DFT results

NaTaF6 [P42/mcm] / DFT-PBEsol (remark: doubtful) / mean bond length between the Na site and its 4 nearest neighbours: 2.340 Å
monoclinic NaRuO3 [P2_1/m, No. 11] / DFT (r2SCAN) / mean bond length between the Na site and its 4 nearest neighbours: 2.404 Å
monoclinic Na2ZnSiS4 [Pc, No. 7] / DFT (r2SCAN) / mean bond length between the Na site and its 4 nearest neighbours: 2.772 Å
monoclinic Na2AlGaTe4 [Pc, No. 7] / hybrid DFT (HSE06) / mean bond length between the Na site and its 4 nearest neighbours: 3.119 Å
NaCuIn2Se2Te2 [C2] / DFT (r2SCAN) / mean bond length between the Na site and its 4 nearest neighbours: 2.884 Å